Calculations on cleavage through a sheet of interstitial O in the (10-10) plane of TaN in P-6m2 (WC-type structure, 2.95 O per nm² or 1 per 4 primitive cells of the plane, neutral cell, cut between atomic planes 1.70 Å apart, with N outermost on one side and Ta on the other) with r²SCAN (remark: r2SCAN probably overstates the clean faces' magnetism) yield a largest atomic magnetic moment (at a rigid opening of 1.4 Å) of 0.57 μB, a largest atomic magnetic moment (at a rigid opening of 2.2 Å) of 0.65 μB and a largest atomic magnetic moment (rigidly separated, far apart) of 0.61 μB.